Simulation summary

With r2SCAN molecular dynamics, we obtain for the recoil ejection of HfCl from the surface of chlorinated monoclinic HfO2(-111) with 2.3 terminal and 6.9 bridging Cl per nm² (outward-normal kick to the whole HfCl group incl. shared ligands, 4 Hf-O, 2 Hf-Cl and 2 Cl-Hf bonds to the surface, Hf 2.16 Å below the highest atom, 1.31 nm² cell, 0 K, one trajectory, 22.87 eV recoil, departing fragment = kicked atoms plus ligands that stayed on them, minus any that broke away) (remark: may be off, as the trajectory didn't conserve energy well) a greatest force pulling the departing fragment back of 8.97 eV/Å and a rise of the departing fragment at the greatest force of 3.03 Å.